DFT results

formula & symmetry & system & method & remark & calculated bandgap [eV] \\
\hline
SrZr3O6 & R32 & at 10 GPa & vdW-DF2 & doubtful: the gap is so narrow that the bands may be crossed or inverted & 0.1 \\